Simulation summary

Ge impurity at the Sigma 3 (112) symmetric tilt boundary about [11̄0] in bcc Mo, one solute atom per 0.73 nm² | GGA-PBEsol (remark: the same calculation in r2SCAN missed its lab check) | impurity segregation energy from substitutional solution in bulk molybdenum, energetically most favourable site (negative if bound) -0.22 eV